Simulation summary

Compound & Case & Functional & Shortest lead–sulfur distance [Å] \\
\hline
single Pb atom on freestanding 1H-NbS$_{2}$ monolayer with one S vacancy in the top S layer & landing site when arriving from above & rev-vdW-DF2 & 2.92 \\